Simulation summary

Compound & Space group & Case & Functional & Theoretical energy band gap [eV] \\
\hline
potassium aurate(III) & #63 & +0.75% biaxial strain in the (001) plane & DSH & 5.26 \\